Compound; Symmetry; Case; Functional; Remark; Result
La2CoNiO6; R-3; (11-20) surface, 5.4 Å film; HSE12s; -; max. atomic spin moment ms 1.907 μB
tetragonal BaPd3Ga4; P4/mmm; Au dopant on a Pd site (8-fold site), 16.7% Au substitution; WC; -; average DOS within approximately ±0.4 eV of the Fermi level 0.443 states/eV per atom
trigonal Ni3PtO8; P-3m1; -; BEEF-vdW; -; conduction-band effective mass 1.25 m₀
pseudo-hollandite TlCr5Se8; -; neutral interstitial Tl, cell size N_atoms = 28; r2SCAN+rVV10; -; "net μ_spin per cell 31 μB; max. atomic spin moment ms 3.172 μB"
trigonal Co5Pt3Ni6; P3m1; Al dopant on a Ni site (site 5 of 6), 16.7% Al substitution; r2SCAN; -; "lattice constant a 2.616 Å; c-axis lattice parameter 28.73 Å; mean dopant–neighbour distance over the 12 closest atoms 2.563 Å; volume change per atom 1.650 %"
tetragonal CaGa3Al; I4mm; neutral Ga on the Al site, cell size N_atoms = 25; MS1; -; average DOS within approximately ±0.4 eV of the Fermi level 0.222 states/eV per atom
Cu2ZnSiSe2Te2; C2; Sb substituting for Te, 1 in 12; r2SCAN+SOC; doubtful: it includes the strain energy of another functional's geometry; substitution energy 0.95 eV
tetragonal BeGeSb2; I-42d; Pb dopant on a Ge site, 1-in-10 replacement; HSE06; -; "calculated widest gap in the density of states around EF 0.409 eV; calculated energy gap between occupied and unoccupied states 0.409 eV"